| formula | symmetry | method | result |
|---|---|---|---|
| SrMg2Al2N4 | Cm, #8 | DFT (r2SCAN) | electric field gradient (EFG) Vzz at strontium nuclei -1.32 ×10²¹ V/m²; EFG asymmetry (Sr) 0.36; magnitude of the Sr quadrupole coupling constant 9.74 MHz; frequency of the uppermost Sr NQR line 1.61 MHz |
| HfRhAl | Pnma, #62 | DFT (r2SCAN) | electric field gradient (EFG) Vzz at aluminum nuclei -1.47 ×10²¹ V/m²; EFG asymmetry (Al) 0.84; magnitude of the Al quadrupole coupling constant 5.22 MHz; frequency of the uppermost Al NQR line 1.42 MHz |
| RbCdBrCl2 | P4/mmm | r2SCAN+rVV10 | electric field gradient (EFG) Vzz at rubidium nuclei 0.59 ×10²¹ V/m²; EFG asymmetry (Rb) 0.00; magnitude of the Rb quadrupole coupling constant 1.91 MHz; frequency of the uppermost Rb NQR line 0.954 MHz; electric field gradient (EFG) Vzz at cadmium nuclei 1.79 ×10²¹ V/m²; EFG asymmetry (Cd) 0.00 |
| Sc4AuSnO | Cmcm | DFT (r2SCAN) | electric field gradient (EFG) Vzz at tin nuclei -4.55 ×10²¹ V/m²; EFG asymmetry (Sn) 0.16; electric field gradient (EFG) Vzz at oxygen nuclei 2.62 ×10²¹ V/m²; EFG asymmetry (O) 0.07; magnitude of the O quadrupole coupling constant 1.62 MHz; frequency of the uppermost O NQR line 0.486 MHz |
| TiSnSe4 | P2/m | r2SCAN+rVV10 | electric field gradient (EFG) Vzz at titanium nuclei -1.04 ×10²¹ V/m²; EFG asymmetry (Ti) 0.08; magnitude of the Ti quadrupole coupling constant 6.18 MHz; frequency of the uppermost Ti NQR line 1.32 MHz; electric field gradient (EFG) Vzz at tin nuclei 5.17 ×10²¹ V/m²; EFG asymmetry (Sn) 0.34 |
| Rb2BeGeCl6 | R3m, #160 | r2SCAN+rVV10 | electric field gradient (EFG) Vzz at beryllium nuclei 0.98 ×10²¹ V/m²; EFG asymmetry (Be) 0.00; magnitude of the Be quadrupole coupling constant 1.25 MHz; frequency of the uppermost Be NQR line 0.625 MHz; electric field gradient (EFG) Vzz at germanium nuclei -7.87 ×10²¹ V/m²; EFG asymmetry (Ge) 0.00 |
| C7H15NO3 | P2_1, #4 | r2SCAN+rVV10 | electric field gradient (EFG) Vzz at nitrogen nuclei -0.117 ×10²¹ V/m²; EFG asymmetry (N) 0.97; magnitude of the N quadrupole coupling constant 0.058 MHz; frequency of the uppermost N NQR line 0.058 MHz |
| hafnium digermanide | P6_222, #180 | DFT (r2SCAN) | electric field gradient (EFG) Vzz at hafnium nuclei -4.51 ×10²¹ V/m²; EFG asymmetry (Hf) 0.15; magnitude of the Hf quadrupole coupling constant 367 MHz; frequency of the uppermost Hf NQR line 78.5 MHz; electric field gradient (EFG) Vzz at germanium nuclei -9.54 ×10²¹ V/m²; EFG asymmetry (Ge) 0.63 |